Calculated properties

At the PBEsol level, a (100)-oriented Co2Ge3O8 surface (C2/m, no. 12) (film thickness 4.8 Å) shows a net spin moment of 0.5 μ_B/atom.
According to PBEsol, Mg substituting for Ag (next to 6 Ag and 6 Pd) in Pd4Ag5 (I4/mmm) (1 in 15) (remark: doubtful) has an energy of substitution of -1.5 eV.
According to r2SCAN+rVV10, La3MnGaSe7 (P6_3, no. 173) (remark: not the ground state) has a largest local magnetic moment (spin contribution) of 4.469 Bohr magnetons.
At the r²SCAN level, the point defect v_Tl^{0} in FrTl2F7 (Cmmm, no. 65) (calculated in a cell of 30 atoms) shows a net magnetic moment of the simulation cell (spin only) of 3 Bohr magnetons and a largest local magnetic moment (spin contribution) of 0.687 Bohr magnetons.